{"compound": "MnAl4", "space_group": "I4/m", "system": "(1 1 0) surface plane, 4.4 Å film", "method": "PBEsol+DMFT", "highest long-lived on-site d-electron moment in the paramagnetic (PM) phase [Bohr magnetons]": 2.551, "largest instantaneous d-shell moment m_inst [Bohr magnetons]": 2.920}